Calculations on a tetragonal PtEuGe3(1 0 0) slab (space group I4mm) (8.9 Å film) with PBEsol (remark: doubtful) yield a density of states within about 0.2 eV of the Fermi energy of 1.121 states/eV per atom.
With HSE06, we obtain for the (001) surface of Mg3WN3 (space group Cmcm) (6.6 Å film) a density of states within about 0.2 eV of the Fermi energy of 0.205 states/eV per atom.
Calculations on tetragonal UPS (space group P4/nmm) with LDA+SOC yield a density of states within about 0.2 eV of the Fermi energy of 1.764 states/eV per atom, a highest spin moment of any atom of 0.486 μB and a highest atom-resolved orbital moment m_L in absolute value of 0.482 μB. When UPS (P4/nmm) is measured, the ordered moment is 1.6 μB (ZrSiS type, for U).
Calculations on a (001) thin film of Al4Ag2La3 (about 8 Å thick (on the ordered crystal's own axes)) with LDA yield a density of states within about 0.2 eV of the Fermi energy of 0.551 states/eV per atom.
With EV93, we obtain for Ti3TaSn2 (space group P-3m1) a density of states within about 0.2 eV of the Fermi energy of 0.744 states/eV per atom.
Calculations on a hexagonal Cu2Nb(11-20) slab (space group P6/mmm) (8.5 Å film) with HSE06 yield a density of states within about 0.2 eV of the Fermi energy of 0.614 states/eV per atom.
With r2SCAN+rVV10, we obtain for a tetragonal AgZr4Hf(1 1 0) slab (space group P4/mmm) (6.6 Å film) a density of states within about 0.2 eV of the Fermi energy of 1.444 states/eV per atom.
Calculations on the (100) surface of TaNb2Si2 (space group P4/mbm) (13.4 Å film) with LDA yield a density of states within about 0.2 eV of the Fermi energy of 0.591 states/eV per atom.